DFT results

We ran PBE0 on ZnAl2O4 spinel in Fd-3m (remark: the highest polar mode's) and found that its ω$_{TO}$(Γ) is 658 cm-1.

When rock salt SnTe is calculated with r2SCAN+D3 (remark: negative for an imaginary frequency, so the structure is unstable in this method), the ω$_{TO}$(Γ) is -34.0 cm-1. In experiments on SnTe (Fm-3m), the zone-centre TO phonon is 3.2 meV (rock salt, 4 K).

We ran B3LYP on yttrium aluminum garnet (Al$_5$O$_{12}$Y$_3$) (remark: the highest polar mode's) and found that its ω$_{TO}$(Γ) is 774 cm-1.

When cubic F$_2$Sr in Fm-3m is calculated with vdW-DF3-opt2, the ω$_{TO}$(Γ) is 220 cm-1. When it is measured, the zone-centre TO phonon is 217 cm⁻¹ (fluorite).